DFT results

| Formula | Space group | System | expt. | Theory | Remark | Result |
|---|---|---|---|---|---|---|
| In$_5$Sb$_4$Bi | R3m, No. 160 | (11-20) surface, thickness t = 7.0 Å | - | PBE+D3 | - | ionization potential 4.34 eV |
| BCT-ZnO | - | (100) surface, thickness t = 8.3 Å | ZnO (wurtzite, P63mc): electron affinity 4.57 eV (298 K) | DFT (PBEsol) | - | electron affinity 4.57 eV |
| Si5CGe4 | Imm2 | (100) surface, 5.6 Å film | - | r2SCAN meta-GGA | - | work function 4.80 eV |
| BaGa$_4$Sn | P3m1, No. 156 | (11-20) surface, thickness t = 7.1 Å | - | DFT-LDA | doubtful | work function 3.20 eV |
| Cs2AgYCl6 | Fm-3m | Sr substituting for Y, 1 in 4 | - | MACE-MPA-0 (machine-learned potential) | - | substitution energy 1.53 eV |
| MoSi$_4$C$_5$ | P3m1, No. 156 | B$_{Si}$ center (site 4 of 4), sublattice concentration 1/16 | - | r2SCAN meta-GGA | - | substitution energy 1.45 eV |
| KRbNO$_8$Br | F222, No. 22 | - | - | DFT (PBE) | doubtful: the average over energy may be far from the value at the Fermi level itself, and can even change the other way | density of states within about 0.4 eV of the Fermi level 0.631 states/eV per atom |
| ScAl$_2$N$_3$ | P-3m1, No. 164 | C$_{N}$ center (next to 1 Al and 4 Sc), sublattice concentration 1/18 | - | DFT (PBE) | - | calculated widest gap near the Fermi level 1.937 eV; calculated gap between filled and empty levels 0.000 eV |
| PdTaNbS$_6$ | Cm, No. 8 | - | - | PBE+D3(BJ) | - | formation energy -0.94 eV/atom |
| LiSb | P4/mmm, No. 123 | - | - | DFT-LDA | doubtful | density of states within about 0.4 eV of the Fermi level 0.350 states/eV per atom |
| CoAgAl$_2$ | P4/mmm, No. 123 | (110) surface, thickness t = 6.0 Å | - | DFT-LDA | - | density of states within about 0.2 eV of the Fermi level 0.774 states/eV per atom; spin polarisation near the Fermi level -10.61 %; largest spin moment on one atom 0.197 μB |
| Ti4N4Cl3Br | Fmm2 | sheet, 1 layer | - | PBE0 | - | calculated band gap 2.33 eV |
| ZrNiAl | P-62m | - | - | MS2 | - | density of states within about 0.4 eV of the Fermi level 0.545 states/eV per atom |
| In$_3$Ga$_3$As$_2$PSb$_3$ | Pm, No. 6 | - | - | mBJ | - | hole mass (harmonic mean over directions) 0.112 m_e |
| ordered Mg$_{0.5}$Cd$_{0.5}$Cl$_2$ | C2/m, No. 12 | - | - | MACE-MPA-0+D3(BJ) (machine-learned potential) | - | bulk modulus 25 GPa |
| NiAs-type TiAs | P6$_3$/mmc, No. 194 | (11-20) surface, thickness t = 3.6 Å | - | PET-OMat-S (machine-learned potential) | - | surface energy 0.85 J/m2 |